hafnium oxide HfO2 (Pca21), O interstitial complexed with substitutional Zr on the Hf site (O_{i}–Zr_{Hf}), charge -1, spin 1/2, about C1 symmetry, nucleus: O with 3 Hf at 2.03 to 2.18 Å, 2.37 Å from the atom with the most spin by r2SCAN on HSE06 geometries (remark: this charge is never the stable one; the electron may be partly the host's own) → quadrupole coupling eQVzz/h of ¹⁷O 1.06 MHz, net spin on the atom (in its Voronoi cell) 0.019 electrons
alpha-Al2O3 (R-3c), Cl on O's site next to Ge on Al's site, charge +1, spin 1/2, about C1 symmetry, nucleus: O with 1 Ge at 1.83 Å and 3 Al at 1.85 to 2.02 Å, 1.83 Å from the atom with the most spin by DD-PBE0 on HSE06 geometries (remark: this charge is never the stable one; the sign means little, as η is near 1) → quadrupole coupling eQVzz/h of ¹⁷O -2.84 MHz
monoclinic ZrO2, substitutional Tc on the Zr site (Tc_{Zr}), charge 0, spin 3/2, about C1 symmetry, nucleus: O with 1 Tc at 1.97 Å and 2 Zr at 2.09 to 2.11 Å, 1.97 Å from the atom with the most spin by r2SCAN on HSE06 geometries → quadrupole coupling eQVzz/h of ¹⁷O -2.98 MHz, net spin on the atom (in its Voronoi cell) 0.080 electrons